Simulation summary

Formula; Method; Remark; Result
P4/mmm FePt(001) on C2/m Ga2O3(100); r2SCAN+rVV10 with HSE06 band edges; this method failed a lab check: a barrier's change between two metals on one substrate; "n-type Schottky barrier 0.0346 eV; p-type Schottky barrier 4.13 eV"
Pt3Si(10-1) on MgAl2O4(110); r2SCAN+rVV10; -; "minimum atom–atom distance between film and substrate 1.66 Å; interfacial dipole energy 0.910 eV"